Simulation summary

the reaction CH2C* → CHC* + H* on Cu(111) was studied in rev-vdW-DF2 (remark: this method missed its lab check), where its activation energy from the adsorbed reactant equals 1.18 eV.

GaMe3 adsorbed on Si(100)-(2×1), with one F on each dimer atom (coverage 0.85 per nm², reacted: split into GaC2H6 (on Si) and CH3 (on Si), 1 Ga-C bond opened) was studied in HSE06-D3//r2SCAN+rVV10 (remark: not checked against measurements; other products may be lower), where its reactive adsorption energy relative to the gas-phase molecule (negative = exothermic) equals -1.16 eV.

Within transition-state theory on r2SCAN+rVV10, tricarbonyl(trimethylenemethane)ruthenium adsorbed on a full inhibitor layer of aniline (bound by aniline + OH* → C6H6N* + H2O; 4.5 per nm²) on amorphous Al2O3 with 7.2×10¹⁴ OH/cm² (1.11 nm² cell, gas at 10 Pa) (remark: not checked against measurements; one patch of a glass that a learned potential made; the slab has a lower form; with estimated vibrations) is found to have a log10(equilibrium coverage) of the molecularly adsorbed species at 250 °C, as a fraction of sites and with reactions neglected of -9.9.

gaseous PdF4 (name: palladium tetrafluoride) was studied in ωB97M-V//ωB97X-D3(BJ) (remark: not checked against measurements), where its VEA equals 5.80 eV, its EA (adiabatic) equals 6.29 eV and its vertical detachment energy of the anion equals 6.53 eV.

the reaction cyclo[CH2CH2CHCHCH]* → CpH* + H* on Si-terminated MnP-type RhSi(011) (axes b < a < c) was studied in rev-vdW-DF2 (remark: this method missed its lab check), where its activation energy from the adsorbed reactant equals 0.86 eV.

substitutional F on the O site in amorphous In-Ga-O (In:Ga = 2:1) (mean over sites) was studied in DD-PBE0 (remark: a learned potential made the glass; not checked against measurements; the sites that gave a value needn't be typical), where its reaction energy for filling the oxygen vacancy with ½F2 (charge state 0 → +1, Fermi level at the CBM, negative if favorable) equals -4.37 eV and its reaction energy for filling the oxygen vacancy with ½F2 (charge state +2 → +1, Fermi level at the CBM, negative if favorable) equals -4.32 eV.

Within r2SCAN with semicore states, an O atom (bonded to 4 In at 2.12 to 2.28 Å) in amorphous InGaO_x (In/Ga = 3/1) (defect-free, quenched sample 1) (remark: such values missed their lab check; a learned potential made the glass) is found to have a NQCC C_Q for ¹⁷O of -2.24 MHz.

MoCl5 adsorbed on a full inhibitor layer of butanethiol (bound by BuSH → C4H9S* + ½ H2; 5.6 per nm²) on bare (100) face of TiN (1.78 nm² cell, gas at 10 Pa) was studied in transition-state theory on rev-vdW-DF2//r2SCAN+rVV10 (remark: not checked against measurements; the adsorbed precursor is ionized, so this holds only at about one per cell; the reference layer relaxed to a lower form; with estimated vibrations), where its log10(equilibrium coverage) of the molecularly adsorbed species at 400 °C, as a fraction of sites and with reactions neglected equals -8.1.